compound	symmetry	system	theory	remark	result
monoclinic Ga6PSb4As	C2	-	PBE0-1/3	-	energy of mixing from Ga6PAs5 and Ga6PSb5 in the C2 structure 9.132 meV/atom
tetragonal La2Rh3GaSi4	P-4m2	Si_i (q = 0), supercell size: 30 atoms, reference: pure elements	r2SCAN+SOC	doubtful: it includes the strain energy of another functional's geometry	defect formation energy 1.49 eV
cubic Ag3Te (311)	Pm-3m	thickness t = 7.7 Å	HSE06	-	calculated band gap 0.61 eV
ZrIrP	P-62m	-	r2SCAN+SOC	doubtful: it includes the strain energy of another functional's geometry	energy of formation -1.18 eV per atom
monoclinic WMoS2Te2	P21/m	Bi_Mo, 1 out of 4	vdW-DF3-opt2	-	density of states within about 0.4 eV of the Fermi level 0.389 states/eV per atom
monoclinic IrRh2Co4 (100)	C2/m	thickness t = 4.2 Å	HSE06	doubtful: it includes the strain energy of another functional's geometry	surface energy 2.00 J/m²
HfSiO4	I41/amd	Re substituting for Hf, 1 in 8	DD-r2SCANH	-	calculated gap between filled and empty levels 3.722 eV; net spin moment of the cell 1 μB; largest spin moment on one atom 0.626 μB
rhombohedral AgTlO2 (11-20)	R-3m	thickness t = 8.6 Å	PBEsol	-	electron affinity 5.23 eV